PdSbTe (space group P21/c)
functional: r2SCAN+rVV10
interband ε2 (0.5 eV): 58
interband ε2 (0.75 eV): 31
interband ε2 (1 eV): 23
interband ε2 (1.25 eV): 22
interband ε2 (1.5 eV): 22
interband ε2 (2 eV): 23

MgGeP (space group P-3m1)
functional: r²SCAN
interband ε2 (0.5 eV): 3.3
interband ε2 (0.75 eV): 3.9
interband ε2 (1 eV): 6.5
interband ε2 (1.25 eV): 7.1
interband ε2 (1.5 eV): 5.8
interband ε2 (2 eV): 2.1

Y$_{8}$Pt$_{3}$Se$_{4}$S (space group R$\bar{3}$m, No. 166)
functional: r²SCAN
interband ε2 (0.5 eV): 54
interband ε2 (0.75 eV): 23
interband ε2 (1 eV): 12
interband ε2 (1.25 eV): 8.4
interband ε2 (1.5 eV): 6.0
interband ε2 (2 eV): 4.1

Mg3NiAl3Si2 (space group P-62m)
functional: r²SCAN
interband ε2 (3 eV): 29
interband ε2 (5 eV): 6.8

Mn5Rh (space group Cmmm)
functional: r²SCAN
interband ε2 (3 eV): 19
interband ε2 (5 eV): 7.8

TiRh$_{3}$Ga$_{2}$ (space group P4/mmm, No. 123)
functional: r²SCAN
interband ε2 (3 eV): 17
interband ε2 (5 eV): 8.2

Pd$_{9}$CuBi$_{2}$ (space group P4/mmm, No. 123)
functional: r²SCAN
interband ε2 (0.5 eV): 55
interband ε2 (0.75 eV): 59
interband ε2 (1 eV): 71
interband ε2 (1.25 eV): 54
interband ε2 (1.5 eV): 43
interband ε2 (2 eV): 29

Ca$_{2}$IrPd$_{3}$Sn$_{4}$ (space group P$\bar{4}$m2, No. 115)
functional: r²SCAN
interband ε2 (0.5 eV): 51
interband ε2 (0.75 eV): 46
interband ε2 (1 eV): 38
interband ε2 (1.25 eV): 33
interband ε2 (1.5 eV): 24
interband ε2 (2 eV): 12

Fe$_{2}$Zn (space group P$\bar{3}$m1, No. 164)
functional: r²SCAN
interband ε2 (0.5 eV): 25
interband ε2 (0.75 eV): 15
interband ε2 (1 eV): 14
interband ε2 (1.25 eV): 15
interband ε2 (1.5 eV): 17
interband ε2 (2 eV): 16

NiAl3 (space group Cmcm)
functional: r²SCAN
interband ε2 (3 eV): 20
interband ε2 (5 eV): 7.3

RhCuZn$_{6}$ (space group Pmm2, No. 25)
functional: r²SCAN
interband ε2 (3 eV): 15
interband ε2 (5 eV): 6.9

Mg$_{3}$WN$_{3}$ (space group Cmcm, No. 63)
functional: r²SCAN
interband ε2 (3 eV): 7.1
interband ε2 (5 eV): 6.1

Mg$_{3}$Ni$_{2}$Rh (space group P$\bar{3}$m1, No. 164)
functional: r²SCAN
interband ε2 (0.5 eV): 48
interband ε2 (0.75 eV): 53
interband ε2 (1 eV): 41
interband ε2 (1.25 eV): 31
interband ε2 (1.5 eV): 24
interband ε2 (2 eV): 12

YAu2Zn2Ga2 (space group R-3m)
functional: r²SCAN
interband ε2 (0.5 eV): 56
interband ε2 (0.75 eV): 62
interband ε2 (1 eV): 39
interband ε2 (1.25 eV): 27
interband ε2 (1.5 eV): 20
interband ε2 (2 eV): 13

YZrRh (space group Pnma, No. 62)
functional: r²SCAN
interband ε2 (3 eV): 16
interband ε2 (5 eV): 9.8

TiTa2Nb5 (space group I4/mmm)
functional: r²SCAN
interband ε2 (3 eV): 18
interband ε2 (5 eV): 19

CaF2-type PtAl$_{2}$
functional: r²SCAN
interband ε2 (0.5 eV): 14
interband ε2 (0.75 eV): 22
interband ε2 (1 eV): 29
interband ε2 (1.25 eV): 18
interband ε2 (1.5 eV): 8.5
interband ε2 (2 eV): 3.7

La$_{2}$Pt$_{4}$AgSi$_{3}$ (space group P$\bar{4}$m2, No. 115)
functional: r²SCAN
interband ε2 (3 eV): 11
interband ε2 (5 eV): 7.9

La$_{5}$RuTe$_{4}$ (space group I4/m, No. 87)
functional: r2SCAN+rVV10
interband ε2 (0.5 eV): 15
interband ε2 (0.75 eV): 12
interband ε2 (1 eV): 8.6
interband ε2 (1.25 eV): 4.6
interband ε2 (1.5 eV): 4.4
interband ε2 (2 eV): 6.0

Sr3La3YTe8 (space group R-3m)
functional: r2SCAN+rVV10
interband ε2 (3 eV): 7.1
interband ε2 (5 eV): 7.7

B2 ErZn
functional: r²SCAN
interband ε2 (0.5 eV): 9.5
interband ε2 (0.75 eV): 11
interband ε2 (1 eV): 12
interband ε2 (1.25 eV): 19
interband ε2 (1.5 eV): 19
interband ε2 (2 eV): 18

Li$_{2}$ZrP$_{2}$ (space group P$\bar{3}$m1, No. 164)
functional: r²SCAN
interband ε2 (3 eV): 4.4
interband ε2 (5 eV): 9.8

Ba$_{2}$Pt$_{2}$InSn$_{3}$ (space group Cm, No. 8)
functional: r²SCAN
interband ε2 (3 eV): 12
interband ε2 (5 eV): 6.3

YNi$_{3}$Al$_{2}$ (space group P6/mmm, No. 191)
functional: r²SCAN
interband ε2 (0.5 eV): 62
interband ε2 (0.75 eV): 42
interband ε2 (1 eV): 26
interband ε2 (1.25 eV): 19
interband ε2 (1.5 eV): 16
interband ε2 (2 eV): 8.5

Pd$_{6}$PtSi (space group R$\bar{3}$, No. 148)
functional: r²SCAN
interband ε2 (0.5 eV): 92
interband ε2 (0.75 eV): 65
interband ε2 (1 eV): 46
interband ε2 (1.25 eV): 34
interband ε2 (1.5 eV): 27
interband ε2 (2 eV): 18

SrGa$_{4}$Sn$_{4}$ (space group P4$_{2}$/nmc, No. 137)
functional: r²SCAN
interband ε2 (3 eV): 12
interband ε2 (5 eV): 3.2

CaLa$_{2}$RuC$_{4}$ (space group C2/m, No. 12)
functional: r²SCAN
interband ε2 (3 eV): 7.6
interband ε2 (5 eV): 5.5

YMgNi$_{2}$In$_{4}$ (space group Amm2, No. 38)
functional: r²SCAN
interband ε2 (3 eV): 16
interband ε2 (5 eV): 7.5

YMg$_{4}$Cu (space group Pmma, No. 51)
functional: r²SCAN
interband ε2 (0.5 eV): 75
interband ε2 (0.75 eV): 57
interband ε2 (1 eV): 51
interband ε2 (1.25 eV): 43
interband ε2 (1.5 eV): 35
interband ε2 (2 eV): 18

NbV$_{2}$Au$_{2}$ (space group I4/mmm, No. 139)
functional: r²SCAN
interband ε2 (0.5 eV): 57
interband ε2 (0.75 eV): 44
interband ε2 (1 eV): 38
interband ε2 (1.25 eV): 34
interband ε2 (1.5 eV): 32
interband ε2 (2 eV): 30

Rb$_{5}$CeO$_{4}$ (space group Cmmm, No. 65)
functional: r2SCAN+rVV10
interband ε2 (3 eV): 1.3
interband ε2 (5 eV): 1.4

Nb$_{2}$Ga (space group I4/mcm, No. 140)
functional: r²SCAN
interband ε2 (3 eV): 16
interband ε2 (5 eV): 12